First-principles data

r2SCAN ΔSCF predicts that the Ge-Zn pair (Ge$_{\mathrm{Ga}}$–Zn$_{\mathrm{Ga}}$) in wurtzite gallium nitride (charge 0, atom: Ge with 4 N at 1.85 to 1.89 Å, part of the defect) (remark: such values missed their lab check) has a Ge 2p binding energy minus that of germanium substituting for gallium in charge state +1 of -0.51 eV, an initial-state contribution to the Ge 2p core-level shift relative to substitutional Ge on the Ga site in charge state +1 of -0.51 eV and a core-hole screening contribution to the Ge 2p binding-energy shift with respect to substitutional Ge_Ga with charge +1 of 0.00 eV.
DD-PBE0 on HSE06 geometries gives the C-Zr pair (C$_{\mathrm{N}}$–Zr$_{\mathrm{Al}}$) in wurtzite aluminum nitride (charge -1, spin 1/2, about Cs symmetry, nucleus: C with 3 Al at 1.89 to 1.91 Å and 1 Zr at 2.14 Å, part of the defect, 2.14 Å from the atom with the most spin) a net unpaired spin inside the atomic Voronoi polyhedron of 0.025 electrons.
r2SCAN gives cation-codoped polar orthorhombic HfO$_2$ containing Mg (3.12% of cation sites) and Ta (6.25% of cation sites) (stress-free, single Hf$_{29}$Ta$_2$MgO$_{64}$ special quasirandom structure, collective polarization reversal through the Pbcm intermediate with oxygen crossing the cation planes) (remark: the same calculation in r2SCAN+rVV10 missed its lab check; real films switch at far lower fields) a homogeneous-switching coercive field from the path's steepest slope, forward of 18.0 MV/cm and an E$_c$ (intrinsic, max. path slope, backward) of 18.3 MV/cm.
HSE06 gives the Sn-W pair (Sn$_{\mathrm{Hf}}$–W$_{\mathrm{Hf}}$) in monoclinic hafnium oxide (charge 0, spin 1, about C1 symmetry, nucleus: W with 7 O at 2.02 to 2.19 Å, part of the defect and with the most spin) (remark: transition-metal guests' couplings missed their lab check; much of the isotropic part may be the PAW potential's error; the PAW potential made test molecules' isotropic parts too large; the orbital term is left out, and may be large; the isotropic part lacks core polarization; in a test radical the isotropic part was over 25% off the all-electron value) a ¹⁸³W hyperfine tensor principal value of smallest magnitude of -159 MHz, a ¹⁸³W hyperfine tensor principal value of intermediate magnitude of -177 MHz and a largest-magnitude ¹⁸³W HFC principal component of -197 MHz.
rev-vdW-DF2 gives the band of the N-Hf stretch of Hf bonded to three Cl and N (mixed with the Ti-N stretch of N bonded to Hf and five Ti; one mode per cell) at the reacting site after the step HfCl4 → HfCl3* + Cl* on uncovered TiN(100) (slab model with a cell area of 1.2 nm²) (remark: not checked against measurements; the product may have lower forms) an IR intensity per cell with the field normal to the surface of 0.3 km/mol.
r2SCAN predicts that a Si dangling bond (backed by two Ge and one O) near the interface of HfO2/SiO2 on Si0.75Ge0.25(001) strained to Si (0.4 Å into the Si0.75Ge0.25 from interface 4, the lower (001) face of Si0.75Ge0.25 against SiO2, total charge 0, reaction: Si• + HF → Si-F + H) (remark: one path at one site in one model; the released atom ends up bonded, not free; an end point may not be fully relaxed; more than one step, with one saddle converged; the path dips below its start; only H's modes are counted; not checked against measurements) has a zero-point vibrational energy (ZPVE) correction to the forward barrier height, with H of -0.169 eV, a ZPE correction to the forward barrier (D) of -0.119 eV, a ZPE correction to the reverse activation energy (H) of -0.105 eV, a change in reverse barrier height due to zero-point energy, D case of -0.074 eV, a change in reaction energy due to zero-point energy, for hydrogen of -0.064 eV and a ZPE(final state) − ZPE(initial state), D isotope of -0.045 eV.
r2SCAN + transition-state theory gives interstitial hydrogen in amorphous indium gallium oxide (In:Ga = 3:1) (180-atom supercell, sample 8) (remark: a learned potential made the glass; the activation energy is too high, to judge by measurements) a base-10 logarithm of the defect diffusivity in cm²/s at 100 °C in the +1 charge state of -20.4, a base-10 logarithm of the defect diffusivity in cm²/s at 200 °C in the +1 charge state of -16.4, a base-10 logarithm of the defect diffusivity in cm²/s at 300 °C in the +1 charge state of -13.8 and a base-10 logarithm of the defect diffusivity in cm²/s at 400 °C in the +1 charge state of -11.9.
LAK on r2SCAN geometries gives an O atom (bonded to 4 In at 2.05 to 2.47 Å) (the higher in coupling of 2 such) in amorphous indium zinc oxide with an atomic In:Zn ratio of 5:1 (no defects, quench #7) (remark: such values missed their lab check; a learned potential made the glass) a ¹⁷O quadrupolar coupling constant C_Q of -3.04 MHz.
HSE06 on r2SCAN geometries gives an O atom (neighbours Ga at 1.86 Å (which has 4 O), Ga at 1.87 Å (3 O), Zn at 2.00 Å (4 O); 3.33 Å from the defect) at an O vacancy holding one H (charge 0; as H on metal; the missing O was bonded to 1 Ga and 2 Zn; nearest metals Zn at 1.7 Å, Ga at 1.8 Å, Zn at 2.1 Å, Zn at 3.1 Å and Zn at 3.2 Å) in amorphous In-Ga-Zn oxide (In:Ga:Zn = 1:1:4) (remark: not checked against measurements; a learned potential made the glass; it may ionize in a larger cell; this form is never the stable one in HSE06) a contact hyperfine parameter for O-17 of -62.8 MHz, a smallest-magnitude principal component of the oxygen-17 hyperfine interaction of -50.0 MHz, a principal value of A(¹⁷O) with the second-largest magnitude of -50.6 MHz and an oxygen-17 principal hyperfine parameter A of largest magnitude of -87.7 MHz.
finite-field PBEsol gives those unreacted O-H bonds that were held in place (1 per cell) around the step O-H* + O-Hf(OH)3* → (O)2Hf(OH)2* + H2O (earlier: HfCl4 binds at O-H and loses Cl as HCl, then H2O replaces the grafted group's Cl with OH, releasing HCl (three times)) on amorphous SiO$_2$ with a surface OH density of 4.1 nm⁻² (slab model with a cell area of 1.5 nm²) (remark: not checked against measurements; one small patch, and a learned potential made the glass; each bond is taken as a local mode) a combined infrared band strength of their stretches prior to the step, for polarisation normal to the surface of 2 km/mol.
HSE06 predicts that interstitial H near the SiO$_2$ interfaces with the +c and −c polar faces of 4H-SiC (interface model 3) (depth 5.0 Å in the amorphous SiO$_2$ from interface 1 with the Si-face (0001) 4H-SiC, bonds to 1 O when charged +1, to 1 Si when charged -1) (remark: one site in one model; a metastable level; this method missed its lab check; includes rebonding) has a mass-weighted structural difference between the equilibrium geometries in charge states +1 and 0 of 3.6 amu^½ Å.
r2SCAN+rVV10 gives a surface Cu atom (bonded to 9 Cu, and to C of the adsorbate; 0.1 Å above the adsorbate-free surface's top heavy atom; one of 3 alike) beside the adsorbed product of the step AlMe2(OiPr) → AlMe(OiPr)* + Me* on bare Cu(111) surface (adsorption density 1.14 nm⁻²) (remark: the product may have lower forms) a shortest Cu–Cu bond length of 2.50 angstrom, a largest bond length d(Cu–Cu) of 2.55 angstrom and a Cu–C bond length to the adsorbate of 2.21 angstrom.